Simulation summary

hexagonal NbCu₂Al in P6₃/mmc by HSE03 → calculated E_gap 0.00 eV
CdMnSe2 in Cm by HSE06 hybrid DFT → calculated E_gap 2.12 eV
2H-ZnS, initially wurtzite by evGW@r2SCAN → calculated E_gap 4.02 eV; vs lab value: band gap 3.91 eV (2H, 2 K, gap at Gamma)
monoclinic TaMn₂S₆ in C2/m, moments aligned ferromagnetically by HSE06+D3(BJ) → calculated E_gap 0.00 eV
monoclinic Sc₄AlSiNO₈ in P2₁/c by HSE06 hybrid DFT → calculated E_gap 5.34 eV
monoclinic Y₆Ag₄AlGa in C2/m, ε_biax = +1.6% in the (010) plane by r2SCAN+rVV10 → calculated E_gap 0.00 eV
rhombohedral Ti₂Nb₂C₃ in R-3m by HSE06 hybrid DFT → calculated E_gap 0.00 eV
monoclinic C₆H₈Cl₂N₂Pd in P2/c, ε_biax = +1% in the (010) plane by HSE06 hybrid DFT → calculated E_gap 2.90 eV
monoclinic SrLaAgZn in Cm by HSE06 hybrid DFT → calculated E_gap 0.00 eV
monoclinic WV₂MoSe₈ in Cm, ε_biax = -1.6% in the (100) plane by r2SCAN+D3(BJ) → calculated E_gap 0.00 eV
tetragonal BeS in P4₂/mnm by HSE06 hybrid DFT → calculated E_gap 4.27 eV; vs lab value: BeS (F-43m): band gap 5.5 eV
monoclinic VRe in P2₁/m, [010], [100] shear strain component = +1.5% by WC → calculated E_gap 0.00 eV
hexagonal ScV₂ in P6/mmm, ε_biax = +1% in the (0001) plane by PBEsol+DMFT → calculated E_gap 0.00 eV
PdCo6Au2In3 in P3m1 by DFT (PBEsol) → calculated E_gap 0.00 eV
CoCuAl in I4mm, +1.5% uniaxial strain along [100] by HSE06 hybrid DFT → calculated E_gap 0.00 eV
trigonal Rb₃ClBr₂ in P-3m1, in the unit cell of Cs₃ClBr₂ by r2SCAN meta-GGA → calculated E_gap 4.58 eV